Computed values

According to PBEsol, neutral antisite C on the N sublattice in TaNbCN (R3m) (28-atom cell, μi = μi(pure element)) has a ΔEf of 1.11 eV.
At the AM05 level, a neutral Ge vacancy (site 1 of 2) in Ge5SiN8 (I-4) (28-atom cell, μi = μi(pure element)) (remark: doubtful: it includes the strain energy of another functional's geometry) shows a ΔEf of 7.66 eV.
At the r²SCAN+SOC level, neutral antisite Rh on the Pd sublattice in RhPd2 (P-3m1) (27-site supercell, μ_Pd at the Pd-rich limit) (remark: doubtful: it includes the strain energy of another functional's geometry) shows a ΔEf of -0.09 eV.
At the r2SCAN level, a neutral In-on-Au antisite (next to 3 Ag, 6 Au and 2 In) in Au3AgIn (P3m1) (30-atom cell, from the pure elements) shows a ΔEf of -0.08 eV.
According to PBEsol, a neutral Cu-on-In antisite in AgCuIn4 (I422) (24-atom cell, from the pure elements) has a ΔEf of 0.79 eV.
At the PET-MAD-S 1.6 (machine-learned potential) level, a neutral Pt vacancy in Pt2Si3 (P63/mmc) (30-site supercell, μ_Si at the Si-rich limit) shows a ΔEf of 1.32 eV.
At the MACE-MPA-0 (machine-learned potential) level, a neutral Mg vacancy (site 1 of 2) in Mg3ZnO4 (R-3m) (32-atom cell, μi = μi(pure element)) shows a ΔEf of 5.99 eV.
At the PBEsol level, a neutral C vacancy in LaNi2B2C (I4/mmm) (30-atom cell, from the pure elements) shows a ΔEf of 0.97 eV.
At the r²SCAN+D3(BJ) level, a neutral Al vacancy in wurtzite AlN (P63mc) (under +1% of biaxial strain in the (0001) plane, 36-atom cell, Al-rich) (remark: doubtful: it includes the strain energy of another functional's geometry) shows a ΔEf of 9.69 eV.
At the vdW-DF-C09 level, a neutral H interstitial in HfTi5N6 (C2/m) (24-atom cell, from the pure elements) (remark: doubtful: it includes the strain energy of another functional's geometry) shows a ΔEf of 1.95 eV.
According to r2SCAN, a neutral Ir vacancy (site 1 of 2) in Ir4ZnAlB4 (C2/m) (30-atom cell, from the pure elements) (remark: doubtful: it includes the strain energy of another functional's geometry) has a ΔEf of 2.85 eV.
According to PBE, a neutral S-on-Sn antisite (next to 3 S and 3 Se) in a sheet of Sn2PtS3Se3 (27-atom cell, from the pure elements) has a ΔEf of 2.45 eV.
According to PBEsol, a neutral Mn vacancy in CsMnI3 (P63/mmc) (30-atom cell, from the pure elements) (remark: doubtful: it includes the strain energy of another functional's geometry) has a ΔEf of 1.66 eV.
According to PBEsol, a neutral V vacancy (4-fold site) in VCoNiSi3 (R3m) (36-atom cell, from the pure elements) has a ΔEf of 1.79 eV.
According to r2SCAN, a neutral Bi vacancy in cubic Li3Bi (Fm-3m) (32-site supercell, μ_Li at the Li-rich limit) has a ΔEf of 0.92 eV.
At the RPBE level, a neutral Ga vacancy in a sheet of GaTe (36-site supercell, μ_Te at the Te-rich limit) (remark: doubtful: it includes the strain energy of another functional's geometry) shows a ΔEf of 1.40 eV.
According to PBE, neutral antisite Ga on the In sublattice in InGaAlSb3 (Imm2) (30-atom cell, μi = μi(pure element)) (remark: doubtful: it includes the strain energy of another functional's geometry) has a ΔEf of -0.30 eV.
At the SevenNet-l3i5+D3(BJ) (machine-learned potential) level, a neutral Cs vacancy in CsGaS2-mC16 (C2/c) (32-atom cell, from the pure elements) shows a ΔEf of 2.91 eV.
According to PBE+D3, the neutral As self-interstitial in Ga4AlAs5 (Cm) (30-atom cell, μi = μi(pure element)) (remark: doubtful: it includes the strain energy of another functional's geometry) has a ΔEf of 2.94 eV.
At the r2SCAN level, a neutral Mg-on-Zn antisite in MgZn3O4 (Pm-3m) (32-atom cell, from the pure elements) (remark: doubtful: it includes the strain energy of another functional's geometry) shows a ΔEf of -2.85 eV.
According to r2SCAN, a neutral Se vacancy in Cd2SeTe (P3m1) (36-atom cell, μi = μi(pure element)) (remark: doubtful: it includes the strain energy of another functional's geometry) has a ΔEf of 3.05 eV.
According to r2SCAN, neutral antisite Al on the Sc sublattice (site 1 of 2) in ScAlN2 (C2/m) (24-atom cell, μi = μi(pure element)) has a ΔEf of 1.45 eV.
At the r2SCAN level, a neutral Cu vacancy (site 3 of 3) in AgCu7O4 (R-3m) (24-atom cell, μi = μi(pure element)) shows a ΔEf of 0.78 eV.
At the r2SCAN level, a neutral Ti vacancy (site 3 of 3) in Ti5SnN6 (C2/m) (24-atom cell, μi = μi(pure element)) shows a ΔEf of 2.27 eV.